We ran rev-vdW-DF2 on the Sn(In) defect (site 1 of 4) in Al1 Ga1 In4 Sb6 in C2 (25% Sn doping) and found that its D(E) averaged from about 0.4 eV below to about 0.4 eV above E_F is 0.420 states/eV per atom.

We ran r²SCAN on La2Cu3Ga4Al in P-4m2 and found that its D(E) averaged from about 0.4 eV below to about 0.4 eV above E_F is 0.424 states/eV per atom.

We ran HSE06 on the Bi(Ti) defect (site 3 of 3) in Hf2 N6 Ti3 Zr1 in Cm (16.7% Bi doping) (remark: doubtful: the cells may differ in a second way, such as a distortion that only some of them made, so their differences needn't come from the stated change) and found that its D(E) averaged from about 0.4 eV below to about 0.4 eV above E_F is 0.183 states/eV per atom.

We ran r2SCAN+SOC on the V(Pt)[0] defect in Au1 Pt1 in P63/mmc (48-atom simulation cell) and found that its D(E) averaged from about 0.4 eV below to about 0.4 eV above E_F is 0.623 states/eV per atom.

We ran rVV10 on the S(Sn)[0] defect (site 1 of 4) in S3 Se2 Sn4 Te3 in P3m1 (36-atom simulation cell) and found that its D(E) averaged from about 0.4 eV below to about 0.4 eV above E_F is 0.356 states/eV per atom.

We ran r2SCAN+SOC on As substituting for Sn in IrSn in P-3m1 (1 in 18) and found that its D(E) averaged from about 0.4 eV below to about 0.4 eV above E_F is 0.421 states/eV per atom.

When the Ni(Pt) defect in C15 LaPt2 in Fd-3m (substitution level 1/16) is calculated with r²SCAN, the D(E) averaged from about 0.4 eV below to about 0.4 eV above E_F is 0.493 states/eV per atom.

When the Tl(In) defect in In1 Sn1 Zr2 in P4/mmm (substitution level 1/8) is calculated with r²SCAN, the D(E) averaged from about 0.4 eV below to about 0.4 eV above E_F is 0.503 states/eV per atom.

We ran r²SCAN on the Li(Pd) defect (site 3 of 6) in Co1 Pd1 in P3m1 (5.56% Li doping) (remark: doubtful: the cell isn't fully relaxed) and found that its D(E) averaged from about 0.4 eV below to about 0.4 eV above E_F is 0.842 states/eV per atom, its electron spin polarization in an energy window around E_F is -59.92 %, its net spin magnetization integrated over the cell is 39.83 μ_B and its maximum spin magnetic moment on a single atom is 2.087 μ_B.

We ran GGA-PBEsol on Cu1 Ir2 O6 in P42/mnm and found that its D(E) averaged from about 0.4 eV below to about 0.4 eV above E_F is 0.671 states/eV per atom.

We ran r2SCAN+D3(BJ) on the Cl(Se) defect (site 3 of 3) in Pd1 Se6 Ta2 in C2/m (substitution level 1/30) and found that its D(E) averaged from about 0.4 eV below to about 0.4 eV above E_F is 0.168 states/eV per atom.

We ran rVV10 on the Se(Te) defect (site 3 of 6) in Ge3 Sc2 Te6 in Cm (substitution level 1/18) (remark: doubtful: it relaxed to a cell whose proportions differ from the given one's by over 8%) and found that its D(E) averaged from about 0.4 eV below to about 0.4 eV above E_F is 0.262 states/eV per atom.

When Ag8Al3Ga3 in Pm is calculated with r²SCAN, the D(E) averaged from about 0.4 eV below to about 0.4 eV above E_F is 0.273 states/eV per atom and the enthalpy of mixing ΔH_mix from the R3m end members Ag4Al3 and Ag4Ga3 is 3.454 meV atom⁻¹.

When Cu2 Ga1 Ni1 Sc4 in R-3m is calculated with AM05, the D(E) averaged from about 0.4 eV below to about 0.4 eV above E_F is 0.755 states/eV per atom.

We ran r2SCAN+rVV10 on Pt1 Ru1 Ta2 in I4/mmm and found that its D(E) averaged from about 0.4 eV below to about 0.4 eV above E_F is 0.685 states/eV per atom.

When the v(Se)[0] defect (site 2 of 4) in Mo3 Se8 V1 in Pmm2 (24-atom simulation cell) is calculated with r²SCAN (remark: doubtful: the cells may be in different spin or electronic states, so their differences needn't come from the stated change), the D(E) averaged from about 0.4 eV below to about 0.4 eV above E_F is 0.235 states/eV per atom.